Simulation summary

[r2SCAN+rVV10] MgGa2S4 (space group P-3m1): a-axis lattice thermal conductivity at 300 K (r2SCAN, phonon BTE) = 25.21 W m-1 K-1, BTE-calculated b-direction phonon thermal conductivity κph at 300 K in r2SCAN = 25.21 W m-1 K-1, r2SCAN BTE lattice thermal conductivity along c at 300 K = 2.74 W m-1 K-1, phonon mean free path at 50% cumulative lattice thermal conductivity at 300 K (BTE, r2SCAN) = 68.3 nm, κL (avg., isotopically pure, 300 K, r2SCAN-BTE) = 18.24 W m-1 K-1, τ_4ph⁻¹/τ_tot⁻¹ for heat-carrying modes (r2SCAN-BTE, T = 300 K) = 6.9 %
[r2SCAN meta-GGA] triclinic Zr₃Lu₄O₁₂ (space group P1̄): a-axis lattice thermal conductivity at 300 K (r2SCAN, phonon BTE) = 4.68 W m-1 K-1, BTE-calculated b-direction phonon thermal conductivity κph at 300 K in r2SCAN = 5.43 W m-1 K-1, r2SCAN BTE lattice thermal conductivity along c at 300 K = 4.35 W m-1 K-1, phonon mean free path at 50% cumulative lattice thermal conductivity at 300 K (BTE, r2SCAN) = 53.6 nm, κL (avg., isotopically pure, 300 K, r2SCAN-BTE) = 4.92 W m-1 K-1, τ_4ph⁻¹/τ_tot⁻¹ for heat-carrying modes (r2SCAN-BTE, T = 300 K) = 7.7 %
[r2SCAN meta-GGA] monoclinic CrHgTeO₆ (space group C2/c) (remark: without scattering by spins): a-axis lattice thermal conductivity at 300 K (r2SCAN, phonon BTE) = 4.19 W m-1 K-1, BTE-calculated b-direction phonon thermal conductivity κph at 300 K in r2SCAN = 3.43 W m-1 K-1, r2SCAN BTE lattice thermal conductivity along c at 300 K = 1.65 W m-1 K-1, κL (avg., isotopically pure, 300 K, r2SCAN-BTE) = 3.13 W m-1 K-1, κL along the highest-κ direction at 300 K (r2SCAN, BTE) = 4.30 W m-1 K-1
[r2SCAN meta-GGA] beta-tellurium(VI) oxide: a-axis lattice thermal conductivity at 300 K (r2SCAN, phonon BTE) = 50.58 W m-1 K-1, BTE-calculated b-direction phonon thermal conductivity κph at 300 K in r2SCAN = 50.58 W m-1 K-1, r2SCAN BTE lattice thermal conductivity along c at 300 K = 78.66 W m-1 K-1, phonon mean free path at 50% cumulative lattice thermal conductivity at 300 K (BTE, r2SCAN) = 99.8 nm, κL (avg., isotopically pure, 300 K, r2SCAN-BTE) = 62.23 W m-1 K-1, τ_4ph⁻¹/τ_tot⁻¹ for heat-carrying modes (r2SCAN-BTE, T = 300 K) = 2.0 %